Simulation summary

1. trifluoroacetylacetone (enol) adsorbed on Ru(0001), with a quarter layer of O in hcp hollows (2×2), coverage 0.99 per nm², intact: r2SCAN+rVV10 Bader net charge on the adsorbed molecule or its fragments -0.53 e, change in work function on adsorption (ΔΦ) -0.44 eV
2. H adatom on Mo(110) already carrying 8.0 O atoms/nm², 1.12 nm² cell: rev-vdW-DF2 net adsorbate charge (Bader partitioning of the electron density) -0.42 e, ΔΦ_ads 0.04 eV, top harmonic vibrational frequency of the adsorbed species 1231 cm^-1